We ran harmonic transition-state theory on rev-vdW-DF2 on the reaction CCHCHCHC* → CHCHC* + CHC* on Si-terminated TaSi2(10-12) (remark: this method missed its lab check on barriers; the surface itself rearranges) and found that its log10 of the forward rate constant in s⁻¹ at 200 °C is 4.4, its log10 of the forward rate constant in s⁻¹ at 300 °C is 5.9, its log10 of the forward rate constant in s⁻¹ at 400 °C is 7.0 and its log10 of the backward rate constant in site⁻¹ s⁻¹ at 300 °C and unit coverages is -0.1.